First-principles data

Within HSE06 ΔSCF on r2SCAN+rVV10 geometries, an O atom (in C2HF3O2; bonded to H and C) of reacted CF3COOH (inserted into a surface Si-Si bond) on Si(100)-(2×1) with two Cl atoms per dimer, one at each end (surface coverage 0.85 nm⁻²) (remark: not checked against measurements; other products may be lower) is found to have a core-level O 1s binding-energy shift (relative to O bonded to H and C in gaseous CF3COOH) of -2.63 eV.
Within LAK ΔSCF on r2SCAN geometries, an O atom (of a hydroxyl; neighbours Zn at 2.03 Å (which has 4 O), Zn at 2.11 Å (5 O), In at 2.28 Å (5 O); H at 1.002 Å; 1.0 Å from the defect) at interstitial H (charge +1; as a hydroxyl; nearest metals Zn at 2.4 Å, Zn at 2.5 Å, Zn at 2.7 Å, Ga at 2.9 Å and In at 2.9 Å) in amorphous In-Ga-Zn oxide (In:Ga:Zn = 1:3:6) (remark: a learned potential made the glass; without the cell's charged background, about 0.2 eV higher per unit of positive charge) is found to have a core-level O 1s binding-energy shift (relative to its element's mean in the defect-free film) of 1.51 eV.